Simulation summary

## Ga2 S2 Se1 Te1 Zn1 [P1], +1.6% uniaxial strain parallel to [001]
DFT (r2SCAN) results
volume: 24.4 Å³ per atom